Simulation summary

optB88-vdW//rev-vdW-DF2 gives NbI4(ads) on NbSi2(10-12) with Si termination (remark: the same calculation in rev-vdW-DF2 missed its lab check; the surface itself rearranges) an adsorption energy (negative if bound) of -3.91 eV and a formation energy (against Nb(s), HI(g) and H2(g)) of -6.62 eV.
HSE06 on r2SCAN geometries predicts that an O atom (neighbours Zn at 2.11 Å (which has 4 O), In at 2.17 Å (4 O), In at 2.31 Å (6 O), In at 2.35 Å (6 O), In at 2.54 Å (4 O); 2.87 Å from the defect) at an O vacancy (charge +1; the missing O was bonded to 4 In; nearest metals In at 1.9 Å, In at 2.0 Å, In at 2.5 Å, Zn at 2.9 Å and In at 3.0 Å) in amorphous In-Zn oxide (In:Zn = 1:2) (remark: a learned potential made the glass; it may ionize in a larger cell; this form is never the stable one in HSE06) has a net s spin on the atom (in its PAW sphere) of 0.011 electrons and a net p spin on the atom (in its PAW sphere) of 0.098 electrons.
transition-state theory on ωB97M-V//r2SCAN+rVV10 predicts that the reaction EtOH → OEt* + H* (by O-H scission; EtOH = ethanol) on OH-terminated amorphous Ta2O5 (4.7 OH nm⁻²) (1.27 nm² slab cell, gas phase at 10 Pa) (remark: r2SCAN+rVV10 missed its lab check on sticking probabilities; a lower path may exist; one patch of a glass that a learned potential made; the slab has a lower form; with estimated vibrations) has a log10 of the rate constant of the reaction from the adsorbed state in s⁻¹ (250 °C) of 5.1.
HSE06 ΔSCF gives an N atom (bonded to 3 Si at 1.68 to 1.73 Å; 6.8 Å into the amorphous Si3N4 from the interface) in a stack of structural model 2 of the SiO2 film on Si3N4 (remark: atoms' shifts narrowly missed their lab check; one small model of the interface) a core-level N 1s binding-energy shift (relative to the mean line inside the amorphous Si3N4) of -0.04 eV.
binary-encounter-Bethe (BEB) theory on Hartree-Fock orbitals with an ωB97M-V threshold predicts that gaseous MoSF2 (name: difluorosulfidomolybdenum) (remark: not checked against measurements; Hartree-Fock's electronic state may differ from DFT's) has a peak total electron-impact ionization cross section of 8.92 Å² and an electron energy at the peak of the ionization cross section of 88 eV.
r2SCAN with half a core hole predicts that an O atom (neighbours Ga at 1.79 Å (which has 4 O), Ga at 1.79 Å (4 O); 2.98 Å from the defect) at an O vacancy (charge +2; the missing O was bonded to 2 In and 2 Zn; nearest metals Zn at 2.3 Å, Zn at 3.1 Å, In at 3.1 Å and In at 3.2 Å) in amorphous InGaZnO4 of low density (5.24 g/cm³) (remark: such values missed their lab check; a learned potential made the glass) has a shift of the onset of the O K-edge absorption (relative to the same atom without the defect) of -0.90 eV and a shift of the centroid of the O K-edge absorption (relative to the same atom without the defect) of -0.57 eV.
RPBE on rescaled r2SCAN geometries predicts that the V_Ta–H complex in tantalum heminitride (space group P-31m) (H coordinated by 3 Ta and 1 N) (remark: not checked against measurements) has a binding energy of interstitial H to the vacancy (positive if they attract, without zero-point energy) of 0.67 eV and a binding energy of interstitial H to the vacancy (positive if they attract, with zero-point energy from r2SCAN) of 0.59 eV.
harmonic transition-state theory on r2SCAN+rVV10//rev-vdW-DF2 gives the reaction cyclo[C(CH2CH3)CHCH(O)CHCHCH]* → cyclo[C(CHCH3)CHCH(O)CHCHCH]* + H* on Mo(111) (remark: the same calculation in rev-vdW-DF2 missed its lab check on barriers) a log10 of the forward rate constant in s⁻¹ (200 °C) of 10.9, a log10 of the forward rate constant in s⁻¹ (300 °C) of 11.2, a log10 of the forward rate constant in s⁻¹ (400 °C) of 11.5 and a log10 of the backward rate constant in s⁻¹ (300 °C, per site at unit coverages) of 6.9.